Calculated properties

[derived from HSE06, and from the study of self-trapping (r2SCAN, with the carrier's self-interaction removed), with any spin-orbit correction] CaAlO(BO3) [Ccc2]: calculated separation of the self-trapped hole level from the CBM (any SOC correction included in the gap) = 3.93 eV
[r2SCAN+rVV10] KBa2Pd [P-3m1]: formation energy per atom = -0.30 eV atom⁻¹
[hybrid DFT (HSE06)] LaYO3 [Ibca]: calculated lowest direct bandgap = 5.24 eV, density ρ = 5.55 g/cm³, energy above the convex hull of competing phases = 32 meV atom⁻¹
[DFT (r2SCAN)] BiNbO₄ [Pnna, orthorhombic]: formation energy per atom = -2.31 eV atom⁻¹
[r2SCANh] Ag8MgZn15B8O32 [I-4]: formation energy per atom = -1.70 eV atom⁻¹
[DFT (r2SCAN)] NaPd₃B [P6/mmm, hexagonal], (101̄1) face: vacuum work function = 3.71 eV
[DFT (LDA)] Sc₂MgN [P6₃/mmc, hexagonal]: cell volume per atom = 16.9 Å^3/atom
[DFT (r2SCAN)] CaNi₂F₆ [Pbcn, orthorhombic], (210) face: surface energy = 0.73 J/m²